Calculated properties

Compound & Symmetry & System & Theory & Remark & Result \\
\hline
ZrCr6Ge6 & P6/mmm & -2.25% uniaxial strain along [0001], other dimensions held & MS-PBEl & - & density of states within about 0.4 eV of the Fermi energy 0.698 states/eV per atom \\
Al2Ga3N3As2 & C2 & +1.5% biaxial strain in the (001) plane & r2SCAN & - & average electron effective mass 0.14 m0 \\
Ag2AlCuTe4 & I-4, No. 82 & at the lattice parameters of Ag2CuAlSe4 & r2SCAN & - & average nearest-neighbor distance 2.433 Å; mean distance between the tellurium site and the 4 closest atoms 2.492 Å \\
CoCr & Pnma, No. 62 & under 20 GPa pressure & optB86b-vdW & - & density of states within about 0.2 eV of the Fermi energy 1.091 states/eV per atom \\
Ba2Br2MgS2 & I4/mmm, No. 139 & +3.6% (001) biaxial strain, out-of-plane dimension fixed & WC & - & calculated min. direct gap 2.824 eV \\
Ba2Cu3FeGa10 & Cm, No. 8 & under 2.5 GPa pressure & r2SCAN+rVV10+SOC & - & density of states within about 0.4 eV of the Fermi energy 0.352 states/eV per atom \\
AlMnNi6 & P4/mmm, No. 123 & - & r2SCAN & - & ΔHf -0.32 eV per atom \\
MgMnNPt2 & P4/mmm, No. 123 & - & MACE-MPA-0 (machine-learned potential) & not the ground state & bulk modulus B0 141 GPa \\
Fe3Mn4Ni & I4/mmm, No. 139 & - & rVV10 & - & bulk modulus B0 193 GPa \\
Mn4TiW & P-3m1, No. 164 & - & SevenNet-0 (machine-learned potential) & - & single-crystal elastic constant C44 36.86 GPa; νH 0.413; isotropic aggregate VP 5.559 km/s; polycrystalline transverse sound velocity 2.141 km/s; Debye temperature from elastic constants 311.0 K \\
CCoFe2Sc & P4/mmm, No. 123 & - & r2SCAN+SOC & - & density of states within about 0.2 eV of the Fermi energy 0.929 states/eV per atom; maximum site-projected spin moment 2.407 Bohr magnetons; maximum magnitude of the site-projected orbital moment 0.127 Bohr magnetons \\
HfN2Zr & P-6m2, No. 187 & - & PBEsol+SOC & - & density of states within about 0.2 eV of the Fermi energy 0.270 states/eV per atom \\
Ga6In2Y & P6/mmm, No. 191 & - & PBEsol & - & calculated band gap 0.00 eV \\
Hf2Zr2CN3 & P3m1 & - & MACE-MPA-0 (machine-learned potential) & - & atomic volume 12.2 A^3/atom \\
CoNb5Si2 & P-4m2, No. 115 & - & optB86b-vdW & - & atomic volume 15.5 A^3/atom \\
MnPdY & Pmma, No. 51 & - & PBEsol & not the ground state; doubtful & mass per unit volume 7.495 g/cm3; average nearest-neighbor distance 2.458 Å; a 3.900 Å; b lattice parameter 3.932 Å; lattice parameter c 7.233 Å; mean distance between the palladium site and the 3 closest atoms 2.551 Å \\